DFT results

one F atom replacing one O atom in amorphous In-Ga-Zn oxide (In:Ga:Zn atomic ratio 10:1:1), at an O site with original In–O bond lengths of 2.09, 2.15, 2.26 and 2.42 Å / r2SCAN meta-GGA (remark: a learned potential made the glass; not checked against measurements; one site in one model; in a larger cell the conduction band may take its electrons) / transition level (+/-) below Ec: -1.39 eV
perovskite-phase GdScO3, (001) film coherently strained by -1% in plane, P21/m, pseudocubic frame with a ≤ b, monodomain at 0 K and fixed strain / r2SCAN+rVV10 with PBEsol's Born charges and ε∞ (remark: not checked against measurements) / orientationally averaged static dielectric constant: 24.0 / static εr perpendicular to the film surface: 24.6 / a-axis static dielectric constant: 21.5 / static κ along the b axis: 26.0 / total (ionic + electronic) dielectric constant in the c direction: 24.5
free-standing (011) slab of polar orthorhombic (Pca21) ZrO2 with 7 cation layers, polar c axis, bare surfaces / r2SCAN+rVV10 (remark: not checked against measurements; includes the effect of the field from its faces' net charge; it may have no barrier to the lower form; only metastable) / slab energy in excess of the bulk crystal divided by the total area of both surfaces: 1.950 J/m2 / ΔE vs. bulk monoclinic (P21/c): 692.6 meV per cation / E − E_min (E_min: lowest energy found for this film): 59 meV per cation
Cu(111) (clean surface), C atom (bonded to 3 H and C; one of 2 alike) of intact adsorbed iPrOH, θ = 1.14 nm⁻² / RPBE ΔSCF on r2SCAN+rVV10 geometries (remark: not checked against measurements; the hole is probably overscreened in this small cell) / core-level C 1s binding-energy shift (relative to C bonded to 3 H and C in gaseous iPrOH, after adding the adsorbate-free surface's work function): -0.99 eV
gas-phase reaction ReO3Et → ReO3 + Et / a collision-limit estimate on r2SCAN-D4//PBE0-D3(BJ) (remark: not checked against measurements) / log10 of an upper bound on the high-pressure rate constant in s⁻¹ at 200 °C: -15.0 / log10 of an upper bound on the high-pressure rate constant in s⁻¹ at 300 °C: -8.9 / log10 of an upper bound on the high-pressure rate constant in s⁻¹ at 400 °C: -4.7
cubic Ge (Fd-3m, #227), constant hydrostatic P = −2 GPa, (111)[11-2] shear, other σij relaxed, stress and strain referenced to the state under P alone / DFT (PBEsol) / true stress in shear at 1.4% strain: 0.54 GPa / true stress in shear at 3.5% strain: 1.30 GPa / true stress in shear at 7% strain: 2.46 GPa / true stress in shear at 10.5% strain: 3.43 GPa / true stress in shear at 14% strain: 4.07 GPa / true stress in shear at 17.5% strain: 4.49 GPa
the gas-phase dissociation ZnMe(nBu)⁺ → ZnMe + nBu⁺ (rearranged) / ωB97M-V//ωB97X-D3(BJ) (remark: not checked against measurements) / fragmentation energy at 0 K: 1.58 eV
cubic ZrN (Fm-3m, #225), Mo dissolved, chemical-potential range limited by precipitation of the pure elements or by vacancies forming spontaneously, without other compounds as competing phases / optB86b-vdW on r2SCAN geometries (remark: the same calculation in r2SCAN missed its lab check) / equilibrium activation energy Q for diffusion via Zr vacancies in the Zr-rich limit, measured from its lowest-energy site: 6.66 eV / equilibrium activation energy for diffusion by the Zr vacancy mechanism, relative to its most stable site (N-rich limit): 3.84 eV
gaseous GeMe2Et, name: ethyldimethylgermanium / ωB97M-V//ωB97X-D3(BJ) / cation relaxation energy (E_relaxed − E_neutral geometry): -1.00 eV / ΔE_relax (anion, neutral geometry → anion geometry): -0.65 eV
Rh(CH3C(O)CHC(CH2)O)(acac) adsorbed on Si-terminated MnP-type RhSi(011) (axes b < a < c), acac: acetylacetonate / rev-vdW-DF2 / adsorbate net charge from Bader charge analysis: -2.44 e / adsorbate-induced work function change, one adsorbate per 1.58 nm²: -0.66 eV / highest adsorbate normal-mode frequency (harmonic approximation): 3094 cm⁻¹
hexagonal GaN, copper interstitial defect / r2SCAN with HSE06 band edges (remark: a lower state may be missing; a further charge may be stable) / upper limit of the stable charge-state range: 1 e / lowest thermodynamically stable charge state: 0.00 e
the gas-phase dissociative ionization e⁻ + Zr(SiH3)Cl3 → Zr(SiH3)Cl2 + Cl⁺ + 2 e⁻ / ωB97M-V//ωB97X-D3(BJ) (remark: not checked against measurements) / minimum energy thermochemically required for the reaction at 0 K: 18.09 eV
quartz (SiO2) (P3221, #154), fluorine interstitial defect complexed with a carbon atom occupying an oxygen lattice site, charge 0, spin 1/2, about C1 symmetry, nucleus: C with 1 F at 1.36 Å and 2 Si at 1.82 Å, part of the defect and with the most spin / HSE06 hybrid DFT / carbon-13 contact hyperfine coupling: 73.3 MHz / dipolar part of the ¹³C hyperfine interaction, (A∥ − A_iso)/2: 74.1 MHz / local spin population from Voronoi analysis: 0.770 electrons / integrated s spin density inside the atomic PAW sphere: 0.024 electrons / l = 1 component of the spin population in the atom's PAW sphere: 0.388 electrons
a-Al2O3 (7.2 OH/nm²), reaction O-H* + MoCl5 → O-MoCl4* + HCl at a full inhibitor layer of (dimethylamino)trimethylsilane (bound by SiMe3(NMe2) + H* → SiC3H9* + C2H7N; 2.7 per nm²), 1.11 nm² supercell / HSE06-D3(BJ)//r2SCAN+rVV10 (remark: not checked against measurements; one patch of a glass that a learned potential made; the slab has a lower form) / transition-state energy relative to the separated reactants: 0.38 eV / surface reaction barrier starting from the adsorbed state: 1.21 eV / ΔETS = ETS(with inhibitor) − ETS(without inhibitor), best site on each surface: 1.82 eV / energy change of reaction from isolated reactants to adsorbed products: -0.06 eV / overall reaction energy, separated reactants to separated products: -0.57 eV
unsupported 6-cation-layer Hf0.5Zr0.5O2 (100) slab cleaved from the monoclinic P21/c phase, 2 H2O adsorbed on each side of the slab per 27 Å² cell, alternating Hf and Zr cation planes / PBEsol on r2SCAN+rVV10 geometries (remark: the same calculation in r2SCAN+rVV10 missed its lab check) / surface energy γ (mean of both faces, relative to the crystal and free H2O at 0 K): -0.25 J/m2 / adsorption energy per H2O relative to the bare film (negative if favorable): -1.665 eV
O3* on Ru(0001) at an acac precoverage of 2.5 nm⁻², 1.59 nm² cell, acac: acetylacetonate / rev-vdW-DF2 (remark: includes a transfer of charge that depends on the cell, and is probably overstated; an adsorbed state may be short-lived; only a state on top of the layer, and a chemisorbed one may have been missed; it may split as it lands) / adsorbate net charge from Bader charge analysis: -0.66 e / adsorption-induced work function change: 0.92 eV / highest adsorbate normal-mode frequency (harmonic approximation): 985 cm⁻¹
gas-phase dissociative electron attachment e⁻ + EtCOOH → CH3CH2CO⁻ + OH, parent molecule: propionic acid / CCSD(T)//ωB97X-D3(BJ) (remark: not checked against measurements) / minimum energy thermochemically required for the reaction at 0 K: 4.21 eV
sinoite (Si2N2O), nitrogen vacancy complexed with an aluminum atom occupying a silicon lattice site, charge +1, spin 1/2, about C1 symmetry, nucleus: Si with 1 O at 1.62 Å and 3 N at 1.71 to 1.75 Å, 2.89 Å from the atom with the most spin / HSE06 hybrid DFT (remark: this charge is never the stable one; not fully relaxed) / local spin population from Voronoi analysis: 0.006 electrons / integrated s spin density inside the atomic PAW sphere: 0.001 electrons / l = 1 component of the spin population in the atom's PAW sphere: 0.003 electrons / d-orbital spin population in the atom's PAW sphere: 0.001 electrons
gaseous Ge(OH), name: hydroxogermanium / binary-encounter-Bethe (BEB) theory on Hartree-Fock orbitals with an ωB97M-V threshold (remark: not checked against measurements) / total electron-impact ionization cross section at 8 eV: 0.237 Å² / total electron-impact ionization cross section at 10 eV: 0.718 Å² / total electron-impact ionization cross section at 12 eV: 1.14 Å² / total electron-impact ionization cross section at 15 eV: 1.86 Å² / total electron-impact ionization cross section at 20 eV: 3.03 Å² / total electron-impact ionization cross section at 30 eV: 4.52 Å²
the reaction Pt(CH3)2* → Pt(CH3)* + CH3* on Pt(111) / r2SCAN+rVV10//rev-vdW-DF2 (remark: the same calculation in rev-vdW-DF2 missed its lab check; no saddle, as the path falls straight to the products) / barrier along the proposed path, relative to the adsorbed reactant: 0.34 eV
an adlayer of NH on Si-terminated TaSi2(10-12), 1.53 nm² cell / rev-vdW-DF2 (remark: not checked against measurements; the surface itself rearranges) / adsorbate formation energy averaged over the layer, 2.0 nm⁻², with chemical potentials set by NH3(g) and H2(g): -1.03 eV / adsorbate formation energy averaged over the layer, 3.9 nm⁻², with chemical potentials set by NH3(g) and H2(g): -0.92 eV / adsorbate formation energy averaged over the layer, 5.9 nm⁻², with chemical potentials set by NH3(g) and H2(g): -0.81 eV / adsorbate formation energy averaged over the layer, 9.8 nm⁻², with chemical potentials set by NH3(g) and H2(g): -0.66 eV / adsorbate formation energy averaged over the layer, 11.8 nm⁻², with chemical potentials set by NH3(g) and H2(g): -0.63 eV / adsorbate formation energy averaged over the layer, 13.8 nm⁻², with chemical potentials set by NH3(g) and H2(g): -0.53 eV
amorphous indium gallium zinc oxide (In:Ga:Zn = 5:1:3 in atomic ratio) with interstitial fluorine, fluoride when the charge is -1, F bridging Zn, In and In at 2.02, 2.33 and 2.38 Å respectively, Fermi level at the CB minimum, chemical potential set by ½F2 / HSE06 (relaxed in HSE06) (remark: a learned potential made the glass; not checked against measurements; one site in one model) / formation energy at charge -1: -2.92 eV
monoclinic HfO2, gold interstitial defect / r2SCAN meta-GGA (remark: the spin is unsure; a lower state may be missing) / number of unpaired electrons in the +3 charge state: 0.0 / number of unpaired electrons in the +2 charge state: 1 / number of unpaired electrons in the +1 charge state: 0.0 / number of unpaired electrons in the -1 charge state: 0.0 / local magnetic moment on the Au atom in charge state +2, within its PAW sphere: 0.42 μB
ferroelectric TaLiO3, tungsten atom occupying a lithium lattice site / HSE06 hybrid DFT (remark: a further charge may be stable) / upper limit of the stable charge-state range: 5 e / lowest thermodynamically stable charge state: -1 e
cubic Ta (Im-3m, #229), substitutional scandium atom / r2SCAN meta-GGA (remark: the same calculation in PBEsol missed its lab check) / relaxation volume ΔV_rel: 3.6 Å³ / rate of change of formation energy with (110) in-plane biaxial tensile strain: -44 meV/% / strain derivative of the defect formation energy under uniaxial tension along [100]: -11 meV/%
tetragonal (P42/nmc) ZrO2 with Al on 6.25% of the cation sites and compensating vacancies on 1.56% of the O sites, clamped to the polar phase's (111) plane at 0% biaxial strain, in its own lowest orientation, one quasi-random Zr30Al2O63 cell / r2SCAN+rVV10 / Q_Bader(Al), mean: 2.58 e / Q_Bader(Zr), mean: 2.69 e / Q_Bader(O), mean: -1.36 e
A15 Nb3Te, geometry optimized at the r²SCAN level / PBEsol + Boltzmann transport with a constant relaxation time (remark: the same calculation in r2SCAN missed its lab check on Hall coefficients for a constant mean free path) / normal Hall coefficient at 295 K (low field, negative for n-type conduction): -3.43 ×10⁻¹⁰ m³/C
fourth transition state in the aqueous cleavage of the Al-O bond of Al(OH)2(H2O)-OSi(OH)3 (a cluster model of a silicate of Al) by H3PO4, 3 further explicit waters, etchant at 1 mol/L, a path on which the metal first binds the new group; at this point: Al-O breaks / ωB97M-V/SMD//B3LYP-D4 / Wiberg bond order between the central Al and the leaving O: 0.09 / IAO partial charge of the central Al: 1.55 e / IAO atomic charge on the departing O atom: -0.90 e
amorphous gallium zinc oxide with an atomic Ga:Zn ratio of 2:1, Zn atom (bonded to 4 O; 2.76 Å from the defect) at an O vacancy (charge 0; the missing O was bonded to 1 Ga and 2 Zn; nearest metals Zn at 1.3 Å, Ga at 1.8 Å, Zn at 2.8 Å, Ga at 3.0 Å and Zn at 3.1 Å) / r2SCAN meta-GGA (remark: not checked against measurements; a learned potential made the glass; includes a lasting rearrangement of the glass; with the core hole its sign may differ) / Zn 1s binding energy shift in the initial-state approximation, relative to the Zn mean in the pristine film: 0.37 eV / initial-state ΔBE(Zn 1s) vs. the same atom without the defect: 0.44 eV
cubic TiN (Fm-3m, #225), freestanding (111) thin film (t = 1.83 nm), atomic layers: 15, termination: Ti on both faces / PBEsol on rescaled r2SCAN geometries (remark: this method missed its lab check on elements' work functions) / Φ: 4.58 eV
non-crystalline MgSiO3, reaction Si-O + HF → Si-F + H-O of one molecule with one Si-O bond, average of 3 typical bonds / r2SCAN on r2SCAN+rVV10 geometries (remark: barely checked against measurements; a learned potential made the glass; probably about 0.2 eV too low, to judge by coupled cluster on molecules; the search is unsure in glasses with a metal; many such bonds gave no path; at some sites the attacked bond doesn't fully break; at some sites a higher saddle may lie on the way; at some sites it includes the molecule's move from another atom, where it may react more easily) / ΔE‡ relative to the molecule's lowest minimum beside the bond: 1.41 eV
gaseous TiEtCl2, name: dichloro(ethyl)titanium / B2GP-PLYP-D3(BJ)//ωB97X-D3(BJ) (remark: not checked against measurements) / vertical IP: 7.66 eV / adiabatic ionization energy: 7.45 eV / vertical first electron affinity: 0.75 eV / EA (adiabatic, to the rearranged anion): 1.38 eV / VDE of the rearranged anion: 1.81 eV